First-principles data

w-AlN, gallium-yttrium pair (Ga_Al–Y_Al), charge +1, spin 1/2, about C1 symmetry, nucleus: N with 3 Al at 1.88 to 1.90 Å and 1 Ga at 1.90 Å, 2.85 Å from the atom with the most spin by PBEsol on HSE06 geometries → isotropic ¹⁴N hfcc 1.13 MHz, ¹⁴N dipolar HFCC A_dip (A∥ = A_iso + 2A_dip) 3.73 MHz, ¹⁴N nuclear quadrupole coupling constant 1.48 MHz, net unpaired spin inside the atomic Voronoi polyhedron 0.071 electrons